First-principles data

| crystal | space group | case | theory | remark | result |
|---|---|---|---|---|---|
| ordered Ta$_{0.5}$Nb$_{0.5}$WS$_{4}$ | No. 25 | (010)-plane biaxial strain: +3% | PBE+D3(BJ) | doubtful | mean density of states in a window of roughly ±0.4 eV centred on E$_{F}$ 0.401 states/eV per atom |
| AgSr$_{2}$O$_{4}$ | No. 139 | +1.5% axial strain in the [100] direction | DFT-PBE | - | cell volume per atom 15.1 Å3/atom |
| TiSi | Cmmm | - | DFT-PBE | - | maximum distance from Si to its first-shell neighbors 2.840 Å |
| Ta2NbWRu4 | P4mm | at 2 GPa | DFT-r2SCAN | - | mean density of states in a window of roughly ±0.2 eV centred on E$_{F}$ 0.849 states/eV per atom |
| ordered NbS$_{0.5}$Se$_{1.5}$ | No. 187 | - | GFN1-xTB (tight binding) | without LO-TO splitting | highest optical phonon frequency at Γ 320 cm-1 |
| SnTiPb$_{2}$O$_{6}$ | No. 225 | under uniaxial strain of +2% in the [110] direction, other dimensions fixed | MACE-MPA-0 (machine-learned potential) | - | energy difference ΔE with respect to the unstrained lattice 1.968 meV atom⁻¹; uniaxial stress (+ tensile, − compressive) 3.120 GPa |
| Ti$_{2}$Zr$_{3}$Si$_{3}$ | No. 193 | - | r2SCAN+rVV10 | doubtful: it includes the strain energy of another functional's geometry | ΔH$_{f}$ -0.92 eV/atom |
| CaPbHf2O6 | P4/mmm | - | DFT-PBE | - | calculated minimum direct energy gap 3.503 eV |